Computed values

1. bare m-HfO2(001) surface, surface Hf atom (bonded to 4 O, and to 2 Cl of the adsorbate; 0.8 Å below the adsorbate-free surface's top heavy atom) beside intact adsorbed BCl3, coverage 0.95 per nm²: r2SCAN ΔSCF on r2SCAN+rVV10 geometries (remark: its lab check passed, but had no case like this; the surface is metastable, as it has a lower form; its calibration, in a metal, may not carry over; at best metastable, as a reacted form is lower; a bond of the surface opens; less sure for a transition metal in a compound) BE(Hf 4f7/2) relative to E_vac of the surface prior to adsorption (single-line experimental calibration) 22.43 eV